Simulation summary

Formula; Space group; Method; Remark; Energy of mixing ΔE_mix (reference states: Sr₂PtCd₃Ga₄ and Sr₂PtCd₃Al₄, both in space group P-4m2) [meV/atom]
Sr₄Pt₂Cd₆Al₅Ga₃; Fmm2, #42; HSE06 hybrid DFT; doubtful; -6.678
Sr₄Pt₂Cd₆AlGa₇; I-42m, #121; DFT (PBEsol); doubtful: the cell and its end members may not have kept one structure; 3.654